Computed values

Compound	Space group	System	Method	Remark	Work function [eV]
cubic V₄AgTe₈(001) surface	#216	thickness t = 16.3 Å	DFT-r2SCAN	-	5.20
cubic Ba₂CaFeO₆(110) surface	#225	thickness t = 11.5 Å	DFT-PBEsol	-	4.99
tetragonal LaTaGe(100) surface	#129	thickness t = 8.1 Å	r²SCAN+SOC	-	3.21
hexagonal YCuPb(101̄0) surface	#186	thickness t = 11.8 Å	DFT-HSE06	-	4.36
tetragonal CaCo₂As₂(100) surface	#129	thickness t = 6.1 Å	DFT-r2SCAN	doubtful	3.91
SnGe3	Imm2	(010) surface, 13.7 Å film, hydrogen-capped	DFT (LDA)	-	4.26
hexagonal plutonium trichloride(0001) surface	#176	thickness t = 6.2 Å	DFT-r2SCAN	doubtful: the cell isn't fully relaxed	5.15
tetragonal AuCu(101) surface	#141	thickness t = 10.3 Å	DFT-PBEsol	-	4.82
HfZrSnS₆	-	Bi dopant on a Sn site in a sheet, 1/4 substitution	vdW-DF3-opt2	-	6.84
orthorhombic Mn₃Pt₂Ni₅(110) surface	#47	thickness t = 8.4 Å	DFT (LDA)	-	4.97
tetragonal Au₄Si(110) surface	#121	thickness t = 12.0 Å	DFT-r2SCAN	-	4.51
tetragonal BaMg₃La₂(110) surface	#123	thickness t = 11.3 Å	DFT-PBEsol	-	2.86